{"formula": "Sr3Al8", "sg": "Immm", "xc": "r²SCAN", "formation energy [eV/atom]": -0.26}
{"formula": "MnNbS8Ta2", "sg": "No. 25", "xc": "r²SCAN+rVV10", "formation energy [eV/atom]": -1.06}
{"formula": "RbBaPTe4", "sg": "P21/m", "xc": "r²SCAN+rVV10", "formation energy [eV/atom]": -0.87}
{"formula": "FOV", "sg": "No. 14", "xc": "r²SCAN+U", "formation energy [eV/atom]": -2.83}